We ran DFT (PBEsol) on the (001) face of Nb2CoSi2 (No. 12) (15.9 Å film) and found that its surface formation energy is 2.6 J/m².
We ran GAM on the (10-10) face of LaNiIn (No. 189) (6.4 Å film) (remark: doubtful: it includes the strain energy of another functional's geometry) and found that its surface formation energy is 1.1 J/m².
We ran mBEEF on the (001) face of Pb2O3 (No. 62) (5.9 Å film) (remark: doubtful: it includes the strain energy of another functional's geometry) and found that its surface formation energy is 0.2 J/m².
We ran DFT (PBEsol) on the (101) face of La3Cr2N6 (No. 139) (11.2 Å film) and found that its surface formation energy is 1.2 J/m².
We ran MACE-MPA-0 (machine-learned potential) on the (110) face of La3Pt2Cu4 (No. 12) (7.9 Å film) and found that its surface formation energy is 1.1 J/m².
When the (100) face of Zr2WSi2 (No. 127) (13.3 Å film) is calculated with DFT (PBEsol), the surface formation energy is 2.7 J/m².
We ran DFT (PBEsol) on the (010) face of Cu6Zn5Al (No. 65) (12.6 Å film) and found that its surface formation energy is 1.4 J/m².
When the (11-20) face of BaBi2O6 (No. 162) (8.4 Å film) is calculated with DFT (PBEsol), the surface formation energy is 0.9 J/m².
When the (100) face of YTiNbIr2 (No. 119) (8.6 Å film) is calculated with DFT-LDA (remark: doubtful: it includes the strain energy of another functional's geometry), the surface formation energy is 2.2 J/m².
We ran BEEF-vdW on the (010) face of LiPoO2Br (No. 11) (6.1 Å film) (remark: doubtful: it includes the strain energy of another functional's geometry) and found that its surface formation energy is 0.4 J/m².
We ran HISS+SOC on the (10-10) face of ScPtNiGa (No. 186) (3.6 Å film) (remark: doubtful: it includes the strain energy of another functional's geometry) and found that its surface formation energy is 2.2 J/m².
We ran r2SCAN meta-GGA on the (100) face of Ti2VSi2 (No. 127) (6.4 Å film) (remark: doubtful) and found that its surface formation energy is 2.6 J/m².
When the (010) face of BaScAuSe3 (No. 11) (4.1 Å film) is calculated with DFT (PBEsol), the surface formation energy is 0.4 J/m².
When the (10-11) face of VMo6 (No. 166) (3.7 Å film) is calculated with r2SCAN meta-GGA, the surface formation energy is 3.2 J/m².
We ran r2SCAN+D3(BJ)-ATM on the (100) face of Sc4AsS3 (No. 139) (13.1 Å film) and found that its surface formation energy is 0.8 J/m².
We ran HSE06 hybrid DFT on the (100) surface of RuRh8 (I4/mmm) (8.0 Å film) (remark: doubtful: it includes the strain energy of another functional's geometry) and found that its surface formation energy is 2.5 J/m².